DFT results

Crystal & Symmetry & Case & Theory & WF [eV] \\
\hline
tetragonal Ge2Nb3(1 0 0) surface & P4/mbm, #127 & 10.2 Å film & DFT-HSE06 & 4.3 \\
orthorhombic RuV4W(1 0 0) surface & Cmmm, #65 & 10.5 Å film & optB88-vdW & 4.9 \\